Calculated properties

rev-vdW-DF2 run on CH3OH adsorbed on Si-terminated ZrSi2(021) (axes c < a < b) finished: nearest surface Zr distance from adsorbate O = 2.34 Å, C-H bond length of the adsorbed species = 1.10 Å, C-O bond length of the adsorbed species = 1.44 Å, O-H bond length of the adsorbed species = 0.98 Å